Calculated properties

When Cu-site Pd in AgCuIn$_{4}$ in Cccm (substitution level 1/6) is calculated with HSE06 hybrid DFT (remark: doubtful), the ΔE$_{sub}$ is -1.52 eV. We ran DFT-LDA on Bi substituting for Mg in MgB4 in Pnma (1 in 8) (remark: doubtful: it includes the strain energy of another functional's geometry) and found that its ΔE$_{sub}$ is 4.52 eV.